When a polar o-phase (Pca21) Hf<sub>0.5</sub>Zr<sub>0.5</sub>O<sub>2</sub> (100) film with 6 layers of metal ions and vacuum on both sides (polar axis along c, alternating Hf and Zr planes, 2 HF adsorbed per 26 Å² surface cell on each side) is calculated with r²SCAN+rVV10 (remark: not checked against measurements), the vertical distance from cation layer 1 to cation layer 2, counted from the surface with positive bound charge is 2.632 Å, the vertical distance from cation layer 2 to cation layer 3, counted from the surface with positive bound charge is 2.623 Å, the vertical distance from cation layer 3 to cation layer 4, counted from the surface with positive bound charge is 2.624 Å, the vertical distance from cation layer 4 to cation layer 5, counted from the surface with positive bound charge is 2.624 Å and the vertical distance from cation layer 5 to cation layer 6, counted from the surface with positive bound charge is 2.636 Å.